Crystal, Symmetry, Case, Functional, Remark, Weakest principal silicon-29 hyperfine coupling [MHz], ²⁹Si principal hyperfine coupling constant (intermediate in magnitude) [MHz], ²⁹Si HF tensor principal value Aii (largest in magnitude) [MHz]
beta-silicon nitride, "P63/m, #176", "O–Si defect pair (O_N–Si_N), charge -1, spin 1/2, on the N site with 3 Si at a mean 1.74 Å and the N site with 3 Si at a mean 1.74 Å, about C1 symmetry, nucleus: Si with 3 N at 1.74 to 1.78 Å and 1 Si at 2.19 Å, 4.72 Å from the atom with the most spin", HSE06, the isotropic part lacks core polarization, -227, -229, -276
zinc-blende silicon carbide, -, "C–O defect pair (C_Si–O_C), 3C polytype, charge +1, spin 1/2, about C3v symmetry, nucleus: Si with 4 C at 1.87 to 1.92 Å, 2.67 Å from the atom with the most spin, mean of 3 alike", HSE06, the isotropic part lacks core polarization, -45.4, -46.8, -56.4
low quartz (silica), -, "Ge–S defect pair (Ge_Si–S_O), charge -1, spin 1/2, about C1 symmetry, nucleus: Si with 4 O at 1.58 to 1.63 Å, 3.22 Å from the atom with the most spin", HSE06, "a lower, rearranged state exists; the isotropic part lacks core polarization", -15.5, -15.6, -18.1
zinc-blende SiGe, F-43m, "P on Ge's site next to Sb on Si's site, an ordered alloy, charge +1, spin 1/2, about C3v symmetry, nucleus: Si with 4 Ge at 2.39 to 2.40 Å, 9.64 Å from the atom with the most spin, mean of 3 alike", HSE06, "rough, as it's sensitive to the k-mesh; the isotropic part lacks core polarization", -14.9, -15.2, -15.7
hafnon (hafnium silicate), -, "B–Si defect pair (B_Si–Si_Hf), charge 0, spin 1/2, about C1 symmetry, nucleus: Si with 4 O at 1.57 to 1.67 Å, 3.25 Å from the atom with the most spin", HSE06, "a lower, rearranged state exists; the isotropic part lacks core polarization", 0.85, 2.06, 2.15
silicon-I, -, "Ge–Cu defect pair (Ge_Si–Cu_i), charge 0, spin 1/2, about C2v symmetry, nucleus: Si with 4 Si at 2.36 to 2.39 Å and 1 Cu at 2.71 Å, 2.71 Å from the atom with the most spin", HSE06, probably depends on the cell's size; the isotropic part lacks core polarization, -24.9, -25.4, -26.1
zircon-type ZrSiO4, -, "vacancy on the Zr sublattice (V_Zr), charge -1, spin 1/2, about C1 symmetry, nucleus: Si with 4 O at 1.58 to 1.66 Å, 3.25 Å from the atom with the most spin", HSE06, this charge is never the stable one; the state is in doubt; the isotropic part lacks core polarization, -0.04, 0.98, 1.09